DFT results

1. wurtzite GaN with Mg on 8.33% of the cation sites and Ge on 8.33% of the cation sites, stress-free, one quasi-random Ga40Mg4Ge4N48 cell: DFT (r2SCAN) (remark: not checked against measurements) lattice constant a 3.193 Å, lattice constant c 5.194 Å
2. polar orthorhombic (Pca21) ZrO2 with S on 6.25% of the anion sites, fully relaxed Zr₃₂O₆₀S₄ supercell: DFT (PBEsol) (remark: not checked against measurements) lattice constant a 5.307 Å, lattice constant b 5.132 Å, lattice constant c 5.086 Å
3. gallium-doped, cation-deficient Zn₀.₆₇Mg₀.₃₃O, hexagonal BN-like polymorph with planarity enforced, 12.5% dopant and 6.25% compensating vacancies on cation sites, σ = 0, single SQS configuration, Zn₂₃Mg₁₆Ga₆O₄₈: DFT (PBEsol) (remark: not checked against measurements) lattice constant a 3.441 Å, lattice constant c 4.322 Å
4. wurtzite AlN with Li on 8.33% of the cation sites and Ta on 8.33% of the cation sites, stress-free, one quasi-random Al40Li4Ta4N48 cell: DFT-LDA (remark: not checked against measurements) lattice constant a 3.149 Å, lattice constant c 4.901 Å
5. NaCl-type Al₀.₆₇Sc₀.₃₃N with titanium substituting for 4.17% of the cations and carbon for 4.17% of the anions, σ = 0, single SQS configuration, Al₃₀Sc₁₆Ti₂C₂N₄₆: DFT (PBEsol) (remark: not checked against measurements) lattice constant a 4.226 Å
6. polar orthorhombic ZrO₂ doped with 6.25% Ce (cation-site basis), dopant-ordered by filling adjacent cation planes perpendicular to the Pca2_1 c axis in turn, fully relaxed Zr₃₀Ce₂O₆₄ supercell: DFT-LDA lattice constant a 5.229 Å, lattice constant b 5.045 Å, lattice constant c 5.058 Å
7. wurtzite AlN with Ca on 25% of the cation sites and Hf on 25% of the cation sites, stress-free, one quasi-random Al24Ca12Hf12N48 cell: DFT-LDA (remark: not checked against measurements) lattice constant a 3.396 Å, lattice constant c 5.053 Å
8. TiO₂ in the rutile structure, (100) film strained 50% of the way to the lattice of SnO2, space group Pnn2, the ideal rutile cell's axes: DFT (PBEsol) (remark: not checked against measurements) a 4.459 Å, lattice parameter b 4.681 Å, lattice parameter c 3.075 Å, V/f.u. 32.09 Å^3
9. AlN in the zinc blende structure with zinc occupying 2.08% of the cation sites and oxygen 2.08% of the anion sites, σ = 0, single SQS configuration, Al₄₇ZnN₄₇O: DFT-LDA (remark: not checked against measurements) lattice constant a 4.345 Å
10. anatase TiO2 with 1 Pb for Ti and 2 interstitial H in 8 formula units, lowest arrangement found, stress-free, space group P2, the ideal anatase cell's axes a ≤ b: DFT (PBEsol) (remark: not checked against measurements) a 3.746 Å, lattice parameter b 3.746 Å, lattice parameter c 10.711 Å, V/f.u. 37.57 Å^3, maximum deviation of the cell angles from 90° 1.1 degrees
11. wurtzite Al₀.₆₇Sc₀.₃₃N with Mg on 4.17% of the cation sites and O on 4.17% of the anion sites, σ = 0, single SQS configuration, Al₃₀Sc₁₆Mg₂N₄₆O₂: r²SCAN+rVV10 (remark: not checked against measurements) lattice constant a 3.279 Å, lattice constant c 4.960 Å
12. L12 Mg₃In: DFT (PBEsol) a 4.4529 Å